Simulation summary

A neutral O vacancy (site 4 of 4) in Cs2V5O13 (space group I4mm) (40-atom cell) was studied in hybrid DFT (HSE06), where its calculated energy separation between the highest filled and lowest empty states equals 2.174 eV, its total spin moment ms of the cell equals 2 μ_B and its largest local magnetic moment (spin contribution) equals 0.723 μ_B.
Neutral antisite Sn on the Ge sublattice (site 1 of 12) in SnGe12Si (space group R3m) (simulation box of 42 atoms) was studied in DFT (r2SCAN), where its calculated energy separation between the highest filled and lowest empty states equals 0.000 eV.
Within DFT-PBEsol, a neutral Br interstitial in CsI2Br (space group Pnma) (32-atom cell) (remark: doubtful: the cell, or its vacuum, may be too small for this result) is found to have a calculated energy separation between the highest filled and lowest empty states of 0.000 eV and a calculated largest spacing between adjacent energy levels near the Fermi level of 0.323 eV.
Within r²SCAN0, a substitutional Ag impurity at the vanadium site in VYO4 (space group C2/c) (1 out of 4) is found to have a calculated energy separation between the highest filled and lowest empty states of 2.500 eV.
A substitutional Cl impurity at the O site (site 1 of 5) in CoC14N2H18O5 (space group Pm) (1 out of 5) was studied in HLE17, where its calculated energy separation between the highest filled and lowest empty states equals 0.631 eV.
A neutral Se vacancy (4-fold site) in YCuSe2 (space group P3m1) (36-atom cell) was studied in hybrid DFT (HSE06) (remark: doubtful), where its calculated energy separation between the highest filled and lowest empty states equals 2.179 eV.
Pb substituting for Fe in Cs4KLiFe2F12 (space group R-3m) (1 in 4) was studied in DSH, where its calculated energy separation between the highest filled and lowest empty states equals 3.763 eV, its total spin moment ms of the cell equals 16 μ_B and its largest local magnetic moment (spin contribution) equals 4.462 μ_B.
Within mBEEF, Sn3PbTe4 (space group Cmmm) is found to have a calculated energy separation between the highest filled and lowest empty states of 0.099 eV.
A substitutional P impurity at the O site (next to 1 Ti) in Ti2K2O5 (space group C2/m) (1 out of 20) was studied in hybrid DFT (HSE06), where its calculated energy separation between the highest filled and lowest empty states equals 1.579 eV, its total spin moment ms of the cell equals 1 μ_B and its largest local magnetic moment (spin contribution) equals 0.453 μ_B.
Se substituting for P (site 4 of 5) in In4Al2P5Sb (space group P1) (1 in 10) was studied in DFT (LDA), where its calculated energy separation between the highest filled and lowest empty states equals 0.000 eV.
A neutral vacancy on the Ag sublattice (4-fold site) in InAg5F8 (space group I-4) (simulation box of 28 atoms) was studied in HSEsol, where its calculated energy separation between the highest filled and lowest empty states equals 1.306 eV, its total spin moment ms of the cell equals 1 μ_B and its largest local magnetic moment (spin contribution) equals 0.612 μ_B.
Within DD-r²SCANH, a substitutional Te impurity at the Cl site in CaCs2Cl2I2 (space group I4/mmm) (1 out of 10) is found to have a calculated energy separation between the highest filled and lowest empty states of 3.200 eV, a total spin moment ms of the cell of 1 μ_B and a largest local magnetic moment (spin contribution) of 0.582 μ_B.
Within DFT-PBEsol, a neutral vacancy on the Al sublattice in Al2In3Sb5 (space group Cm) (simulation box of 30 atoms) is found to have a calculated energy separation between the highest filled and lowest empty states of 0.000 eV.
A neutral S-on-Ge antisite (site 1 of 4) in SnGe4S2Te3 (space group Cm) (30-atom cell) was studied in DFT (LDA), where its calculated energy separation between the highest filled and lowest empty states equals 0.000 eV.
Within optPBE-vdW, a neutral vacancy on the Ge sublattice (site 1 of 2) in SnSiGe2 (space group Pmc21) (simulation box of 32 atoms) is found to have a calculated energy separation between the highest filled and lowest empty states of 0.000 eV.
Sb substituting for Cd in Ag2CdSiSe4 (space group I-42m) (1 in 4) was studied in DFT (r2SCAN) (remark: doubtful: the moment doesn't fit the electron count, so bands are partly filled on this k-mesh), where its calculated energy separation between the highest filled and lowest empty states equals 0.000 eV.
A neutral In vacancy (site 5 of 7) in In7AlPAs7 (space group Pmm2) (32-atom cell) was studied in DFT-PBEsol, where its calculated energy separation between the highest filled and lowest empty states equals 0.000 eV.
H substituting for O (site 1 of 3) in moganite (SiO2) (space group C2/c) (1 in 24) was studied in DD-RSH-CAM, where its calculated energy separation between the highest filled and lowest empty states equals 5.342 eV, its total spin moment ms of the cell equals 1 μ_B and its largest local magnetic moment (spin contribution) equals 0.141 μ_B.
A substitutional Ga impurity at the Ge site (site 4 of 4) in Ge4SSe3 (space group P21) (1 out of 16) was studied in hybrid DFT (HSE06), where its calculated energy separation between the highest filled and lowest empty states equals 0.000 eV.
Te substituting for In in wurtzite InSb (space group P63mc) (25% Te) was studied in hybrid DFT (HSE06), where its calculated energy separation between the highest filled and lowest empty states equals 0.000 eV.
Y3La5Sb8 (space group R-3m) was studied in HSE12s, where its calculated energy separation between the highest filled and lowest empty states equals 0.000 eV.
A substitutional Bi impurity at the Si site in YKSiS4 (space group P21) (1 out of 4) was studied in DD-RSH-CAM, where its calculated energy separation between the highest filled and lowest empty states equals 1.888 eV, its total spin moment ms of the cell equals 1 μ_B and its largest local magnetic moment (spin contribution) equals 0.338 μ_B.
A neutral vacancy on the As sublattice (next to 3 Ga and 1 In) in Ga4In2P3As3 (space group P1) (simulation box of 24 atoms) was studied in hybrid DFT (HSE06), where its calculated energy separation between the highest filled and lowest empty states equals 0.000 eV.
A substitutional Ru impurity at the Si site in monoclinic Sr2SiO4 (1 out of 4) was studied in hybrid DFT (HSE06), where its calculated energy separation between the highest filled and lowest empty states equals 2.692 eV.
A substitutional P impurity at the Ge site in MgSrGe (space group Pnma) (1 out of 8) was studied in DFT-PBEsol, where its calculated energy separation between the highest filled and lowest empty states equals 0.000 eV.
Within SCAN+rVV10, a substitutional Se impurity at the As site (site 3 of 3) in Al6P2As3Sb (space group P3m1) (1 out of 12) is found to have a calculated energy separation between the highest filled and lowest empty states of 0.000 eV.
Within DFT-PBEsol, a substitutional P impurity at the O site (2-fold site) in NbLiO3 (space group Pm) (1 out of 18) is found to have a calculated energy separation between the highest filled and lowest empty states of 0.424 eV.
A neutral Hg self-interstitial in Hg6CdBeSe8 (space group P-42m) (simulation box of 32 atoms) was studied in TM, where its calculated energy separation between the highest filled and lowest empty states equals 0.000 eV.
A substitutional Te impurity at the Cl site (site 2 of 2) in AuRb4ICl2 (space group P2/m) (1 out of 8) was studied in RS-DDH, where its calculated energy separation between the highest filled and lowest empty states equals 2.713 eV, its total spin moment ms of the cell equals 1 μ_B and its largest local magnetic moment (spin contribution) equals 0.785 μ_B.
A substitutional P impurity at the O site in tetragonal spinel GeCu2O4 (1 out of 16) was studied in hybrid DFT (HSE06) (remark: doubtful: the cells may be in different spin or electronic states, so their differences needn't come from the stated change), where its calculated energy separation between the highest filled and lowest empty states equals 1.089 eV and its total spin moment ms of the cell equals 1 μ_B.
Within SG4, TaTe4 (space group P4/mcc) is found to have a calculated energy separation between the highest filled and lowest empty states of 0.000 eV.
Within ωB97X, Ge substituting for Bi in CsLi2BiBr6 (space group R-3) (1 in 4) is found to have a calculated energy separation between the highest filled and lowest empty states of 5.077 eV, a total spin moment ms of the cell of 1 μ_B and a largest local magnetic moment (spin contribution) of 0.226 μ_B.